r²SCAN run on (001)-oriented YAg₂CuF₈ surface (P1̄, No. 2), half a layer of Cu termination above F finished: directionally averaged tensile surface stress = 0.4 N/m
r2SCAN+rVV10 run on (021)-oriented In₂Te surface (Cmcm, No. 63), In termination above In and Te finished: directionally averaged tensile surface stress = 0.0 N/m